When the ordered Ga0.5Al0.5P (11-20) surface (P3m1) (t_film = 3.9 Å) is calculated with revPBE+D3 (remark: doubtful: it includes the strain energy of another functional's geometry), the surface formation energy is 0.84 J/m².

We ran DFT (PBEsol) on the ZnNaSb (100) surface (P4/nmm) (t_film = 8.8 Å) and found that its calculated band-gap energy is 0.16 eV.

When the (11-20) surface of Al2AsBi (R3m) (6.4 Å film) is calculated with DFT (PBEsol), the surface formation energy is 0.56 J/m².

When the ordered Cd0.5Zn0.5S (11-20) surface (R3m) (t_film = 4.0 Å) is calculated with PBE0@PBE, the E_vac − E_CBM is 3.09 eV.